Computed values

With r2SCAN+rVV10, we obtain for the reaction Si-O + NH3 → Si-NH2 + H-O of one molecule with one Si-O bond in porous organosilicate glass (SiCOH) with two methyl groups to three Si (modelled as Si27C18O45H54) (at one 1.64 Å bond picked for a low transition state, with the attacked Si bonded to 3 O and 1 C, and the leaving O to 2 Si at an angle of 128° to the bond) (remark: the glass is a bond-switching model) a zero-point energy correction to the pre-reaction complex energy (relative to the free gas and the empty glass) of 0.06 eV, a ZPE correction to the TS energy (relative to the gas-phase molecule and the empty glass) of 0.07 eV and a ZPE correction to the reaction energy (from the gas-phase molecule and pristine glass) of 0.07 eV.
With harmonic transition-state theory on r2SCAN+rVV10//rev-vdW-DF2, we obtain for the surface reaction IrF₆(ads) + B(ads) → IrF₅(ads) + BF(ads) on Ir(211) (remark: the same calculation in rev-vdW-DF2 missed its lab check on barriers) a 200 °C forward rate constant per site at unit coverages, log10(k/s⁻¹) of 1.6, a 300 °C forward rate constant per site at unit coverages, log10(k/s⁻¹) of 3.5, a 400 °C forward rate constant per site at unit coverages, log10(k/s⁻¹) of 4.9 and a log10 of the reverse rate constant in s⁻¹ at 300 °C, per site at unit coverages of -20.0.
Calculations on the gas-phase dissociative electron attachment e⁻ + PtCl2(CO)2 → PtCl(CO)2 + Cl⁻ with r2SCAN-D4//ωB97X-D3(BJ) (remark: not checked against measurements) yield a thermodynamic energy threshold E_thr at 0 K of -0.20 eV.
Calculations on the gas-phase dissociation Mo(O)Me → MoO + CH3 with ωB97M-V//ωB97X-D3(BJ) (remark: not checked against measurements) yield a dissociation energy at 0 K of 2.89 eV.
Calculations on BaZnGe [P63/mmc] (r2SCAN structure) with r2SCAN + Boltzmann transport with a constant relaxation time (remark: this method missed its lab check on Hall coefficients for a constant mean free path; the mean Hall coefficient's sign depends on the scattering that is assumed; so anisotropic that a polycrystal's value can lie far from the mean) yield a weak-field ordinary Hall coefficient at 295 K with the magnetic field along the a axis of -9.98 ×10⁻¹⁰ m³/C, a low-field ordinary Hall coeff. (295 K, B ∥ c, n-type negative) of 83.9 ×10⁻¹⁰ m³/C and an orientationally averaged weak-field ordinary Hall coefficient at 295 K of 21.3 ×10⁻¹⁰ m³/C.
Calculations on the gas-phase silylation reaction RhCl(CO)₂ + SiH₂Cl₂ → Rh(SiHCl₂)(CO)₂ + HCl with r2SCAN-D4//ωB97X-D3(BJ) (remark: not checked against measurements) yield an enthalpy change of the reaction at 298 K of 15.6 kJ mol⁻¹.
With rev-vdW-DF2, we obtain for the reaction Cu(acac)* + H* → Cu* + Hacac* on Al-terminated θ-CuAl2(001) (Hacac: acetylacetone (enol), acac: acetylacetonate) (remark: this method missed its lab check; the surface itself rearranges) an energy barrier measured from the isolated adsorbed reactants of 1.28 eV.
Calculations on the reaction O-H* + Ti(OiPr)4 → O-Ti(OiPr)3* + iPrOH (first ligand exchange) on a-Ta₂O₅ surface, OH coverage 4.7 nm⁻² (1.27 nm² supercell) with ωB97M-V//r2SCAN+rVV10 (remark: not checked against measurements; one patch of a glass that a learned potential made) yield a pre-reaction adsorption energy, negative when bound of -2.40 eV, a reaction energy from separated reactants to separated products of -1.15 eV, a reaction energy from separated reactants to separated products, best site found of -1.64 eV, an energy change from separated reactants to products still adsorbed on the surface of -2.14 eV and a desorption energy of the gas-phase product of 0.98 eV.
Calculations on the etch step (*O)3Si(CH3) + HF(g) + HF(g) → (*O)3SiF + CH4(g) + HF(g) (HF replacing CH3, with a second HF as the proton's relay) on a-SiO₂ with Si-CH₃ species at an areal density of 4.1 nm⁻² (surface Si with pre-reaction bonds to O of 1.61, 1.64 and 1.66 Å and to C of 1.84 Å, of which the 1.84 Å one breaks, lateral cell area 1.45 nm²) with HSE06-D3(BJ)//r2SCAN+rVV10 with a ωB97M-V cluster correction (remark: not checked against measurements; may include the release of crowding strain; one patch of a glass that a learned potential made; one site of one small amorphous model) yield a reaction energy from separated reactants to separated products of -1.61 eV, a relative energy of the adsorbed product state (separated reactants = 0) of -2.12 eV and an E_des (both gaseous products together) of 0.50 eV.
With transition-state theory on r2SCAN+rVV10, we obtain for the reaction O-H* + GaMe3 → O-GaMe2* + CH4 (GaMe3 = trimethylgallium) at a full inhibitor layer of (dimethylamino)trimethylsilane (bound by SiMe3(NMe2) + H* → SiC3H9* + C2H7N; 2.7 per nm²), less one molecule per cell, on amorphous Al2O3 with 7.2 OH per nm² (1.11 nm² cell, gas at 10 Pa) (remark: not checked against measurements; one patch of a glass that a learned potential made; the slab has a lower form; with estimated vibrations) an Arrhenius Ea of the reaction from the adsorbed state at 250 °C of 0.36 eV, a lg(A/s⁻¹) for the forward reaction of the adsorbed reactant, T = 250 °C of 13.1, a lg(k/s⁻¹) for the reaction starting from the adsorbed state, 250 °C of 9.7, a log10 of the back-reaction rate constant in s⁻¹ at 250 °C of -6.1, an Arrhenius activation energy of the gaseous product's desorption step, 250 °C of 0.14 eV and a log10 of the attempt frequency for desorption of the volatile product in s⁻¹ at 250 °C of 12.5.
With transition-state theory on rev-vdW-DF2//r2SCAN+rVV10, we obtain for the reaction C5H13O2Si* + H2O → C5H14O3Si + H* at a full inhibitor layer of trimethoxy(propyl)silane (bound by Si(nPr)(OMe)3 + H* → SiC5H13O2* + CH4O; 2.5 per nm²) on amorphous HfO₂ with 6.7×10¹⁴ OH/cm² (1.19 nm² supercell, gas pressure 10 Pa) (remark: r2SCAN+rVV10 missed its lab check on layers' densities and losses; a higher saddle may lie on the way; one patch of a glass that a learned potential made; with estimated vibrations) a lg(k/s⁻¹) for the reaction starting from the adsorbed state, 250 °C of -0.7.
With one-shot HSE06 on r2SCAN+rVV10 orbitals and geometries, we obtain for a freestanding Hf₀.₅Zr₀.₅O₂ membrane with (111) faces and 5 cation layers, derived from the polar oIII polymorph (Pca2_1) (polarization along c, alternating Hf and Zr planes, 2 F⁻ adsorbed on the positive surface and as many O replaced by F on the negative surface per 45 Å² cell) (remark: not checked against measurements; it may have no barrier to the lower form; only metastable; the k-mesh can miss a band edge) an electron affinity of the P+ face measured from the bulk EC of 1.69 eV and an electron affinity from the bulk CBM at the negative polar surface of 1.56 eV.
Calculations on the reaction H2O → OH* + H* (dissociative adsorption) on clean amorphous InGaZnO₄ surface (cell area 1.16 nm²) with r2SCAN+rVV10 (remark: one patch of a glass that a learned potential made; charges from the smooth valence density) yield a net Bader charge of the reacting Zn at the TS of 1.31 e and a net Bader charge of the reacting H at the TS of 0.64 e.
Calculations on the reaction MoOF4 → MoF4* + O* at a full inhibitor layer of acetic acid (bound by AcOH → C2H3O2* + ½ H2; 7.4 per nm²), less one molecule per cell, on W (110), bare (1.48 nm² supercell, gas pressure 10 Pa) with transition-state theory on r2SCAN+rVV10 (remark: not checked against measurements; the inhibitors move aside, over an unknown barrier; the product can fall back, so it assumes a further step that takes 1 s; with estimated vibrations) yield a log₁₀ of the net reaction rate per surface site (s⁻¹) at 250 °C, side reactions ignored of 3.9, a log₁₀ of the net reaction rate per surface site (s⁻¹) at 400 °C, side reactions ignored of 3.3 and a log₁₀ of the net reaction rate per surface site (s⁻¹) at 550 °C, side reactions ignored of 1.3.
With ωB97M-V//r2SCAN+rVV10, we obtain for HCl on Si(100)-(2×1) where every dimer carries one OH on one atom and one H on the other, the OH always on the same side of the row (molecularly adsorbed at 0.85 per nm²) (remark: not checked against measurements) an Ead (negative values indicate attraction to the surface) of -0.46 eV.
With rev-vdW-DF2//r2SCAN+rVV10, we obtain for the reaction I(g) → I(surface) on I adsorbed on clean NiAl(110), coverage 4.3 nm⁻² (0.92 nm² supercell) (remark: r2SCAN+rVV10 missed its lab check) a mean energy of reaction for building up this coverage from zero of -2.73 eV.